Formula, Space group, System, Method, Remark, Result
InSbSn, P6₃mc, -, LDA, doubtful: it includes the strain energy of another functional's geometry, formation energy 0.00 eV per atom
TaRuNi4, F-43m, -, LDA, doubtful: it includes the strain energy of another functional's geometry, formation energy -0.20 eV per atom
AgBaCoH6, F-43m, -, WC, -, volume 10.6 Å³ per atom
CdGaN₃Si, Cc, -, r2SCAN, -, mean distance from the Cd site to its 4 nearest neighbours 2.292 Å
AlGaInP₃, P3m1, -, PBEsol, -, formation energy -0.37 eV per atom
CaGd₂NiO₅, Immm, -, PBEsol, -, net magnetic moment 1.68 μB per atom
BSiTi₃, Cmcm, pressure: 4 GPa, HSE06, -, density of states within about 0.2 eV of the Fermi level 0.471 states/eV per atom
AsAuSb, P2₁3, -, r2SCAN, -, bulk modulus 90 GPa